r2SCAN predicts that LaMg₁₅ in P-6m2 has an elastic constant (C11) of 48.1 GPa, an elastic constant (C12) of 39.7 GPa, an elastic constant (C13) of 18.6 GPa, an elastic constant (C33) of 79.9 GPa and an elastic constant (C44) of 21.7 GPa. r2SCAN predicts that V3Pd2Pt3 in Immm has an elastic constant (C11) of 301 GPa, an elastic constant (C12) of 168 GPa, an elastic constant (C13) of 156 GPa, an elastic constant (C22) of 277 GPa, an elastic constant (C23) of 149 GPa and an elastic constant (C33) of 263 GPa. r²SCAN+U gives Y2NiRuO6 in P21/c an elastic constant (C44) of 93.7 GPa, an elastic constant (C55) of 56.8 GPa, an elastic constant (C66) of 76.9 GPa, an elastic constant (C15) of -10.9 GPa, an elastic constant (C25) of 5.9 GPa and an elastic constant (C35) of -0.9 GPa. r2SCAN gives Na₃Th(PO₄)(P₂O₇) in P-1 an elastic constant (C11) of 123 GPa, an elastic constant (C12) of 43.2 GPa, an elastic constant (C13) of 71.8 GPa, an elastic constant (C22) of 104 GPa, an elastic constant (C23) of 38.2 GPa and an elastic constant (C33) of 102 GPa. r2SCAN predicts that Ti₂Ni₃Rh₃ in Pmmm has an elastic constant (C11) of 336 GPa, an elastic constant (C12) of 159 GPa, an elastic constant (C13) of 186 GPa, an elastic constant (C22) of 327 GPa, an elastic constant (C23) of 169 GPa and an elastic constant (C33) of 318 GPa. r²SCAN+rVV10 predicts that orthorhombic silicon monophosphide has an elastic constant (C44) of 16.4 GPa, an elastic constant (C55) of 8.9 GPa and an elastic constant (C66) of 43.5 GPa. r2SCAN gives Ti5Si3B in P63/mcm an elastic constant (C11) of 336 GPa, an elastic constant (C12) of 85.5 GPa, an elastic constant (C13) of 78.0 GPa, an elastic constant (C33) of 290 GPa and an elastic constant (C44) of 121 GPa. r2SCAN predicts that KCu₃Se₂ in C2/m has an elastic constant (C11) of 92.8 GPa, an elastic constant (C12) of 20.8 GPa, an elastic constant (C13) of 28.4 GPa, an elastic constant (C22) of 92.9 GPa, an elastic constant (C23) of 27.4 GPa and an elastic constant (C33) of 58.5 GPa. r2SCAN predicts that ZrTiIr in Imma has an elastic constant (C11) of 247 GPa, an elastic constant (C12) of 86.2 GPa, an elastic constant (C13) of 165 GPa, an elastic constant (C22) of 385 GPa, an elastic constant (C23) of 127 GPa and an elastic constant (C33) of 296 GPa. r2SCAN predicts that Li4P2O7 in P-1 has an elastic constant (C45) of 1.0 GPa, an elastic constant (C46) of -1.0 GPa and an elastic constant (C56) of -10.9 GPa. r2SCAN predicts that Re2SbO6 in C2/c has an elastic constant (C46) of -12.1 GPa. r²SCAN+rVV10 gives BiAsN in C2/m (remark: elastically unstable) an elastic constant (C44) of -1.2 GPa, an elastic constant (C55) of 2.1 GPa, an elastic constant (C66) of 21.7 GPa, an elastic constant (C15) of -2.7 GPa, an elastic constant (C25) of -2.3 GPa and an elastic constant (C35) of 0.4 GPa. r2SCAN predicts that CaY₃Pt₈ in P3m1 has an elastic constant (C11) of 273 GPa, an elastic constant (C12) of 126 GPa, an elastic constant (C13) of 110 GPa, an elastic constant (C33) of 276 GPa, an elastic constant (C44) of 26.9 GPa and an elastic constant (C14) of -2.1 GPa. r2SCAN predicts that TaNbIr₂Ge₂ in Pm has an elastic constant (C46) of 0.0 GPa. r2SCAN gives shimazakiite-4O (dicalcium diborate) an elastic constant (C44) of 50.5 GPa, an elastic constant (C55) of 34.1 GPa and an elastic constant (C66) of 34.4 GPa. r2SCAN predicts that Ba5Sr3 in Cmmm has an elastic constant (C44) of 3.4 GPa, an elastic constant (C55) of 10.5 GPa and an elastic constant (C66) of 10.3 GPa.